Computed values

We ran DFT (r2SCAN) on a Zn atom (bonded to 4 O; 3.65 Å from the defect) at an O vacancy (charge +2; the missing O was bonded to 4 Zn; nearest metals Zn at 2.2 Å, Zn at 2.6 Å, Zn at 2.8 Å, Ga at 3.1 Å and Zn at 3.3 Å) in non-crystalline Ga-Zn oxide of metal composition Ga:Zn = 1:2 (remark: not checked against measurements; a learned potential made the glass; includes a lasting rearrangement of the glass; without the cell's charged background, about 0.2 eV higher per unit of positive charge; with the core hole its sign may differ) and found that its initial-state contribution to the Zn 1s binding energy shift from the average over Zn atoms in the defect-free film is 0.54 eV and its Zn 1s binding energy shift in the initial-state approximation, relative to the same atom without the defect is -0.16 eV.